First-principles data

[r2SCAN+rVV10] Pt3GeBi5 (P31m, no. 157): ΔHf = -0.22 eV per atom
[r2SCAN] Sc8RuPd5Cu2 (P4/nmm, no. 129): ΔHf = -0.71 eV per atom
[r2SCAN+rVV10] TiTa2Si6 (Cmcm, no. 63): ΔHf = -0.37 eV per atom
[r2SCAN] CsSc2S3 (P-3m1, no. 164): ΔHf = -2.01 eV per atom
[r2SCAN] Zr4SiCN4 (P3m1, no. 156): ΔHf = -1.52 eV per atom
[r2SCAN] Ni3In2Sb (P6/mmm, no. 191): ΔHf = -0.17 eV per atom
[r2SCAN] rutile NbO2 (P42/mnm): ΔHf = -2.74 eV per atom; vs experimental value: formation enthalpy -797 kJ/mol (rutile type)
[r2SCAN+U] Ti2O3 (Cmcm, no. 63): ΔHf = -3.06 eV per atom; vs experimental value: Ti2O3 (R-3c): formation enthalpy -1520.8 kJ/mol (298 K)
[r2SCAN] Cu2ZnSiSe4 (Pmn2_1, no. 31): ΔHf = -0.49 eV per atom
[r2SCAN] MnCo3Si6 (Immm, no. 71): ΔHf = -0.36 eV per atom
[r2SCAN] Y2Be2SiO7 (P2_1, no. 4): ΔHf = -3.42 eV per atom
[HSEsol] KMgBO3 (P2_13, no. 198): ΔHf = -2.57 eV per atom